a-TiO₂ (4.1 OH/nm²), inhibitor layer of 3-hexyne (bound by hexyne + H* → C6H11*), A = 1.46 nm² per cell / optB88-vdW//r2SCAN+rVV10 (remark: r2SCAN+rVV10 missed its lab check on layers' densities and losses; one patch of a glass that a learned potential made; sensitive to the site) / saturation coverage, until sites run out or further molecules gain over 0.7 eV less than the first: 2.7 molecules per nm²
wurtzite-structure AlN containing 8.33 at.% calcium and 8.33 at.% hafnium relative to total cations, (0001) film, -2% biaxial strain, one Al₄₀Ca₄Hf₄N₄₈ SQS / r2SCAN+rVV10 / average Born dynamical charge of Al transverse to the c axis: 2.56 e / mean c-axis Born effective charge of Al: 2.70 e / average Born dynamical charge of Ca transverse to the c axis: 2.20 e / mean c-axis Born effective charge of Ca: 2.32 e / average Born dynamical charge of Hf transverse to the c axis: 3.60 e / mean c-axis Born effective charge of Hf: 3.98 e
reaction Ru(CH3)Cp(CO)2(g) + 14 N2O(g) → Ru(s) + 8 CO2(g) + 4 H2(g) + 14 N2(g) / RPBE//rev-vdW-DF2 (remark: this method missed its lab check, putting depositions too far uphill) / reaction energy (electronic): -33.66 eV / ΔG_rxn (200 °C, each gas at 1 bar): -42.07 eV / ΔG_rxn (300 °C, each gas at 1 bar): -43.56 eV / ΔG_rxn (400 °C, each gas at 1 bar): -45.08 eV
a regular O atom near the interface of amorphous HfO2 on amorphous In2O3, 3.7 Å into the amorphous In2O3 from interface 1, total charge +1, reaction: O-H → H on another O, sought towards the channel's middle / HISS (remark: one path at one site in one model; not checked against measurements) / activation barrier in the forward direction: 0.19 eV / back-reaction barrier, Eb,rev: 0.64 eV / reaction energy (negative = exothermic): -0.45 eV
the reaction Zn(C2H5)F* → Zn(C2H5)* + F* on W(110) / RPBE//rev-vdW-DF2 (remark: no saddle, as the path falls straight to the products) / highest energy on the proposed pathway, relative to the vapor-phase reactant: -1.35 eV
amorphous InGaZnO_x (In/Ga/Zn molar ratio 2/1/1), In atom (with a share of the trapped electrons; neighbours O at 2.11, 2.13 and 2.31 Å; nearest metal In at 2.95 Å; 3.27 Å from the defect) at interstitial H (charge -1; as a hydroxyl; nearest metals In at 2.4 Å, In at 2.6 Å, Zn at 2.6 Å, In at 2.6 Å and In at 3.3 Å) / r2SCAN meta-GGA (remark: such values missed their lab check, which had only other elements; a learned potential made the glass; it may ionize in a larger cell; metals trap two of the electrons, and in HSE06 such forms are almost never as stable as charge +1) / indium-115 quadrupolar coupling C_Q: 296 MHz / EFG tensor asymmetry: 0.53
gas-phase dissociative ionization e⁻ + AlMe2(tBu) → AlMe2 + tBu⁺ + 2 e⁻ / B2GP-PLYP-D3(BJ)//ωB97X-D3(BJ) (remark: not checked against measurements) / reaction threshold energy from thermochemistry at 0 K: 9.62 eV
3C-SiC (space group F4̄3m), point defect Nᵢ, 3C polytype, charge 0, spin 1/2, about C2v symmetry, nucleus: Si with 1 N at 1.70 Å and 3 C at 1.85 to 1.90 Å, 2.52 Å from the atom with the most spin, mean of 2 alike / HSE06 hybrid DFT (remark: the isotropic part lacks core polarization) / isotropic hyperfine constant a(²⁹Si): -75.8 MHz / anisotropic ²⁹Si hyperfine constant b (A∥ = a + 2b): -4.55 MHz
α-quartz SiO₂(0001) surface with 9.7 F atoms/nm², etch step (*O)SiF3 + FNO(g) → *ONO + SiF4(g) (FNO breaking the last Si-O back bond; once the site has reacted with 1 HF), simulation cell of 1.44 nm² / transition-state theory on HSE06-D3(BJ)//r2SCAN+rVV10 with a ωB97M-V cluster correction (remark: r2SCAN+rVV10 missed its lab check on barriers; a lower path may exist) / log10 of the reaction rate per free site in s⁻¹ from the gas phase at 1 Torr and 25 °C: -17.0 / log10 of the reaction rate per free site in s⁻¹ from the gas phase at 1 Torr and 250 °C: -9.7 / log10 of the reaction rate per free site in s⁻¹ from the gas phase at 1 Torr and 600 °C: -5.6 / log₁₀ of the surface reaction rate constant k (s⁻¹) from the adsorbed state at 25 °C: -8.1
gas-phase reaction SiHCl3 + NH3 → SiCl3(NH2) + H2 / ωB97M-V//PBE0-D3(BJ) / ΔH(298 K) of reaction: -60.1 kJ/mol / Gibbs energy change on reaction at 298 K and 1 bar: -55 kJ/mol / Gibbs energy change on reaction at 500 K and 1 bar: -52 kJ/mol / Gibbs energy change on reaction at 700 K and 1 bar: -51 kJ/mol
CH₃NH on CsCl-structured RuSi(110), mixed Ru/Si termination / RPBE//rev-vdW-DF2 (remark: the same calculation in rev-vdW-DF2 missed its lab check) / formation energy w.r.t. CH₄(g) + NH₃(g) + H₂(g): 1.35 eV
the reaction CoCl2* + SiH3* → CoCl* + SiH3Cl* on Co(0001) / harmonic transition-state theory on optB88-vdW//rev-vdW-DF2 (remark: the same calculation in rev-vdW-DF2 missed its lab check on barriers; no saddle was found on the path; a reactant or product has no intact minimum) / log10 of the forward rate constant in s⁻¹ at 200 °C, per site at unit coverages: -9.1 / log10 of the forward rate constant in s⁻¹ at 300 °C, per site at unit coverages: -4.7 / log10 of the forward rate constant in s⁻¹ at 400 °C, per site at unit coverages: -1.5
polar orthorhombic (Pca21) HfO2 with Sr on 3.12% of the cation sites and compensating vacancies on 1.56% of the O sites, (111) film at +1% biaxial strain, one quasi-random Hf31SrO63 cell, single domain, axis 1 the long one and 3 along the polarization as counted from fluorite / DFT (PBEsol) (remark: not checked against measurements) / elastic constant C44: 84 GPa / elastic constant C55: 76 GPa / elastic constant C66: 112 GPa
gas-phase DEA process e⁻ + La(OH) → La + OH⁻ / CCSD(T)//ωB97X-D3(BJ) (remark: not checked against measurements; spin-contaminated; an atom's spin-orbit lowering may be too small) / reaction threshold energy from thermochemistry at 0 K: 3.66 eV
SrNiSi₃ (space group I4mm), r2SCAN-optimized geometry / DFT (PBEsol) / ballistic conductance per unit area across the (001) plane: 0.350 ×10¹⁵ S/m² / ballistic conductance per unit area across the (100) plane: 0.545 ×10¹⁵ S/m² / ballistic conductance per unit area across the (110) plane: 0.558 ×10¹⁵ S/m² / ballistic conductance per unit area across the (101) plane: 0.531 ×10¹⁵ S/m² / ballistic conductance per unit area across the (111) plane: 0.549 ×10¹⁵ S/m²
(CH₃)₃CNH* → (CH₃)₃CN* + H* on the Si-terminated Mo₃Si(110) surface / harmonic transition-state theory on RPBE//rev-vdW-DF2 / 200 °C forward rate constant, log10(k/s⁻¹): 0.5 / 300 °C forward rate constant, log10(k/s⁻¹): 2.8 / 400 °C forward rate constant, log10(k/s⁻¹): 4.3 / lg(k_rev/s⁻¹) at 300 °C, site-normalised, unit coverages: 5.7
the reaction Al(C2H5)Br* → AlBr* + C2H5* on Al-terminated Al3Ti(110) / harmonic transition-state theory on optB88-vdW//rev-vdW-DF2 (remark: the same calculation in rev-vdW-DF2 missed its lab check on barriers) / 200 °C forward rate constant, log10(k/s⁻¹): 7.8 / 300 °C forward rate constant, log10(k/s⁻¹): 8.6 / 400 °C forward rate constant, log10(k/s⁻¹): 9.1 / lg(k_rev/s⁻¹) at 300 °C, site-normalised, unit coverages: 12.3
WO₂(CH₃)Cl···Al(CH₃)₂Cl product complex formed by gas-phase ligand exchange between WO₂Cl₂ and Al(CH₃)₃, singlet state / ωB97X-D3(BJ) / scissile W–Cl bond distance: 2.53 angstrom / Mayer bond order (MBO) of the W–Cl bond cleaved during the reaction: 0.55 / scissile Al–C bond distance: 4.45 angstrom / Mayer bond order (MBO) of the Al–C bond cleaved during the reaction: 0.00 / W–C separation for the bond created by the reaction: 2.11 angstrom / W–C Mayer BO (bond made in the reaction): 1.07
a-InGaO (In:Ga = 3:1), In atom (bonded to 5 O and 1 H; to 6 O without the defect; 2.03 Å from the defect) at an O vacancy holding two H (charge 0; as two H on metals; the missing O was bonded to 3 In; nearest metals In at 1.9 Å, In at 2.1 Å, In at 2.1 Å, In at 3.7 Å and In at 3.7 Å) / r2SCAN meta-GGA (remark: not checked against measurements; a learned potential made the glass; with the core hole its sign may differ) / In 1s XPS binding energy shift (initial-state approximation) referenced to the mean of all In sites in the defect-free film: 0.01 eV / initial-state contribution to the In 1s binding energy shift, referenced to the same atom with no defect present: 0.50 eV
wurtzite BeO, point defect H_{O} / DD-RSH-CAM (remark: this charge state isn't settled) / nearest-neighbor H-Be distance (charge state -3): 1.36 angstrom / H off-site displacement, q = -3: 1.41 angstrom / nearest-neighbor H-Be distance (charge state -5): 1.39 angstrom / H off-site displacement, q = -5: 1.15 angstrom
Si (space group Fd3̄m), stretched along [100] with all other stress components relaxed to a constant 2 GPa hydrostatic tension, stress and strain in excess of their hydrostatic values / r2SCAN meta-GGA / transverse strain along [010] at 1% tensile strain: -0.2 % / transverse strain along [010] at 2.5% tensile strain: -0.6 % / transverse strain along [010] at 5% tensile strain: -1.1 % / transverse strain along [010] at 7.5% tensile strain: -1.5 % / transverse strain along [010] at 10% tensile strain: -1.9 % / transverse strain along [010] at 12.5% tensile strain: -2.2 %
InP, point defect Znᵢ, at the chemical-potential limit giving the lowest formation energy, Δμ(Zn) = 0 eV (elemental reference) / r2SCAN+rVV10 with HSE06 band edges (remark: a lower state may be missing; not checked against measurements) / formation energy (charge +2, Fermi level at VBM): -0.12 eV / formation energy with the Fermi level at midgap: 1.30 eV
Al(C₂H₅)F(ads) → Al(C₂H₅)(ads) + F(ads) on Al-terminated γ-TiAl(110) / rev-vdW-DF2 (remark: this method missed its lab check) / activation energy from the adsorbed reactant: 0.42 eV
AlFI* → AlI* + F* on the Al-terminated Al₃Ta(110) surface / harmonic transition-state theory on r2SCAN+rVV10//rev-vdW-DF2 (remark: the same calculation in rev-vdW-DF2 missed its lab check on barriers; the surface itself rearranges) / lg(k_rev/s⁻¹) at 300 °C, site-normalised, unit coverages: 13.0